{"formula": "Σ3 (112) symmetric tilt grain boundary about the [1-10] axis in CsCl-type NiAl, with Sn substituting for Al", "case": "areal solute density 2.49 atoms/nm²", "xc": "r²SCAN + Landauer transport", "remark": "this method missed its lab check on pure metals' clean boundaries; may not be converged", "solute contribution to the specific grain boundary resistance [fΩ m²]": 0.031, "specific resistance (resistance × area) [fΩ m²]": 0.322, "mean probability of electron backscattering at the interface [%]": 25.2, "Landauer–Büttiker conductance per unit area [×10¹⁵ S/m²]": 0.7831}
{"formula": "amorphous ternary oxide containing gallium and zinc in a mole ratio of 1 to 5", "case": "H that isn't a hydroxyl's at interstitial H (charge 0; with a neutral H atom or a hole on O)", "xc": "r2SCAN", "remark": "a learned potential made the glass; such forms are almost never the stable ones; some sites aren't minima in HSE06; some sites ionize in HSE06", "¹H isotropic hyperfine coupling a_iso averaged over 9 sites [MHz]": 502, "lowest ¹H A_iso among 9 sites [MHz]": 287, "maximum isotropic ¹H hyperfine coupling constant over 9 sites [MHz]": 671, "SD (1σ) of ¹H a_iso over 9 sites [MHz]": 144}
{"formula": "reaction Ti(CH3CH(CH3)O)* → Ti(CH3C(CH3)O)* + H* on Si-terminated C54-TiSi2(111)", "xc": "optB88-vdW//rev-vdW-DF2", "remark": "this method puts whole depositions too far uphill", "reaction energy relative to isolated adsorbed species, without coadsorbate interactions [eV]": 0.61}
{"formula": "amorphous HfO2 between Pt(111) electrodes", "case": "Hf atom (bonded to 6 O at 2.04 to 2.32 Å and 1 Pt at 3.44 Å; 3.3 Å into the amorphous HfO2 from the electrode's outer plane) in a stack", "xc": "r²SCAN ΔSCF", "remark": "atoms' shifts narrowly missed their lab check; one small model of the interface; the stack has a lower, rebuilt form; the oxide's binding energies are probably too high", "Hf 4f binding energy relative to gas-phase HfF4 (solid referenced to the Fermi level, gas to the vacuum level) [eV]": -9.21}
{"formula": "aqueous cleavage of the Al-N bond of [Al(OH)3-NH2]⁻ (a cluster model of AlN in an alkali) by water", "case": "microsolvated by 3 additional waters, hydrolysis in pure water", "xc": "ωB97M-V/C-PCM//B3LYP-D4", "remark": "this method missed its lab check; the metal has fewer neighbors than in many solids, so may react far more easily than its film; the metal may hold too few waters; ωB97M-V's barriers on metals are below measured ones", "Gibbs free energy of activation ΔG‡ at 25 °C for the greatest climb from the reactants or any previously reached minimum [kJ mol⁻¹]": 0.0, "log10(k_Eyring/s⁻¹) per bond at 25 °C in pure water": 12.8}
{"formula": "gas-phase dissociative electron attachment e⁻ + Ta(allyl)Cl4 → Ta(allyl)Cl3⁻ + Cl", "xc": "B2GP-PLYP-D3(BJ)//ωB97X-D3(BJ)", "remark": "not checked against measurements", "thermochemical threshold at 0 K [eV]": 1.14}
{"formula": "amorphous InGaZnO4 with 6.9 OH per nm²", "case": "Cl atom (bonded to Ga of the surface; accepting 2 H bonds from O) of reacted SiCl4 (split into Cl3Si (on O) and Cl (on Ga)), coverage 0.86 per nm²", "xc": "r²SCAN on r²SCAN+rVV10 geometries", "remark": "one small patch, and a learned potential made the glass; the surface is metastable, as it has a lower form; other products may be lower", "ground-state partial charge on Cl from Bader analysis [e]": -0.69, "Bader charge on Cl in the core-hole state, including the charge of the hole [e]": 0.03, "Bader electrons gained by the adsorbate upon core-hole creation (overestimates the charge transfer)": 0.24}
{"formula": "N(CH3)2 adsorbate layer on the mixed Mo–N termination of β-Mo2N(001)", "case": "slab area 1.08 × 10⁻¹⁴ cm² per cell", "xc": "rev-vdW-DF2", "remark": "not checked against measurements", "adlayer energy of formation normalized per adsorbate, 6.5 adsorbates per nm², reference gases CH4, NH3 and H2 [eV]": 1.50}
{"formula": "the reaction SiHCl2* → SiCl2* + H* on Ru(0001)", "xc": "optB88-vdW//rev-vdW-DF2", "remark": "the same calculation in rev-vdW-DF2 missed its lab check", "activation energy (E_a) relative to the adsorbed reactant state [eV]": 0.00}
{"formula": "diffusion of the Cu self-interstitial along the coincidence interface of Al-terminated θ-CuAl2(001) with O-terminated α-quartz SiO2(0001)", "case": "lattices matched 3:5 by surface cells, in-plane rotation 15°, SiO2 lattice strained to fit by 3.5% and -0.4%", "xc": "r2SCAN", "remark": "this method missed its lab check; an idealized interface", "segregation energy relative to the same defect in bulk CuAl2 (negative = favourable) [eV]": -1.16}
{"formula": "gaseous MoCl4(NCMe)⁺", "case": "doublet, cation of: (acetonitrile)tetrachloromolybdenum", "xc": "ωB97X-D3(BJ)", "distance from the Mo centre to the nearest ligand Cl atom [angstrom]": 2.181, "longest Mo(center)–Cl(ligand) distance [angstrom]": 2.188, "distance between the molybdenum and nitrogen atoms [angstrom]": 2.217, "minimum Cl-Mo-Cl angle [degrees]": 96, "θ_max(Cl–Mo–Cl) [degrees]": 126, "θ_min(Cl–Mo–N) [degrees]": 84}
{"formula": "diamond cubic Si", "sg": "Fd-3m", "case": "Ge on Si's site next to N on Si's site, charge 0, spin 1/2, about C3v symmetry, nucleus: Si with 4 Si at 2.35 Å, 3.77 Å from the atom with the most spin, mean of 3 alike", "xc": "PBEsol on HSE06 geometries", "remark": "sensitive to the k-mesh; the isotropic part lacks core polarization", "Fermi-contact hyperfine coupling a for silicon-29 [MHz]": -23.4, "silicon-29 dipolar hyperfine coupling constant (A∥ − A_iso)/2 [MHz]": -3.53}
{"formula": "α-quartz SiO2", "sg": "P3221", "case": "Nb on Si's site, charge +1", "xc": "r2SCAN", "⟨q_Bader⟩ over 4 O atoms at 1.8 Å from the defect centre [e]": -1.31, "⟨q_Bader⟩ over 4 Si atoms at 3.3 Å from the defect centre [e]": 3.23, "⟨q_Bader⟩ over 2 O atoms at 3.5 Å from the defect centre [e]": -1.62, "⟨q_Bader⟩ over 4 O atoms at 3.6 Å from the defect centre [e]": -1.61, "Bader charge on a single O atom at 4.0 Å from the defect centre [e]": -1.62}
{"formula": "(-111) facet of monoclinic HfO2 hydroxylated to 2.3 terminal and 2.3 bridging OH sites per nm²", "case": "gain peak (mostly the O-H stretch of hydrogen-bonded OH bonded to two Hf; the lower in wavenumber of 2 such) in the infrared difference spectrum (after less before, reacting groups only, field normal to the surface, 20 cm-1 line width) of the step O-H* + Hf(OMe)4 → O-Hf(OMe)3* + MeOH, computational cell 1.3 nm² in area", "xc": "r²SCAN+rVV10", "remark": "not checked against measurements; the product may have lower forms", "IR band strength gained per cell, quoted for a single line with the same peak height [km/mol]": 17}
{"formula": "Al(iPr-amd)I2* dissociation on Al/Co-terminated CoAl(110) (forming AlI2* + iPr-amd*)", "case": "iPr-amd: N,N'-diisopropylacetamidinate", "xc": "harmonic transition-state theory on r²SCAN+rVV10//rev-vdW-DF2", "remark": "the same calculation in rev-vdW-DF2 missed its lab check on barriers; only an estimate, as no saddle converged; the slab's lower magnetic state isn't used; further bonds break past the saddle", "log10 γ at 300 °C, γ = reaction probability per gas-surface collision": -6.8}
{"formula": "amorphous In-Ga-Zn oxide (In:Ga:Zn = 3:1:1)", "case": "In atom (bonded to 6 O at 2.13 to 2.20 Å), defect-free, quenched sample 1", "xc": "r2SCAN", "remark": "such values missed their lab check, which had only other elements; a learned potential made the glass; the sign means little, as η is near 1", "C_Q (e²qQ/h) of ¹¹⁵In [MHz]": -125, "asymmetry parameter η of the electric field gradient tensor": 0.94}